We ran RPBE on a single Co adatom on Co(0001) with Ga in a quarter of its top layer (remark: the added element's arrangement is assumed) and found that its dTS(ad–Co), shortest, lowest-barrier hop is 2.16 Å, its saddle-point height over the outermost atom of the clean surface, lowest-energy hopping path is 1.42 Å, its net atomic charge from Bader analysis at the saddle of the easiest hop is 0.06 e and its absolute value of the Hirshfeld-projected spin moment on the adatom, easiest-hop TS is 2.01 μB.